Simulation summary

Task: estimate the ωB97X-D3(BJ) result for gaseous Zr(OMe)4(NCMe)⁻ (doublet, rearranged, anion of: (acetonitrile)tetramethoxozirconium).
Answer: minimum Zr-O distance 2.004 Å and Zr–N interatomic distance 2.324 Å